Calculated properties

Formula & Symmetry & Theory & avg. imaginary dielectric constant from band-to-band transitions (800–2500 nm) & Mean absorption cross section per unit volume of a small sphere in water at wavelengths from 700 to 1350 nm [μm² per μm³] & Mean absorption cross section per unit volume of a small sphere in water at wavelengths from 400 to 700 nm [μm² per μm³] \\
\hline
La4Zn2O & I4/mmm & r2SCAN meta-GGA & 32.0 & 4.9 & 21.5 \\
Nb$_3$Si$_2$ & P4/mbm & r2SCAN meta-GGA & 38.7 & 4.7 & 13.3 \\
Ti$_7$TaC$_8$ & Fm-3m & r2SCAN meta-GGA & 11.5 & 5.7 & 9.9 \\
Ca$_3$Ni$_4$Sn$_4$ & Immm & r2SCAN meta-GGA & 31.3 & 6.9 & 21.9 \\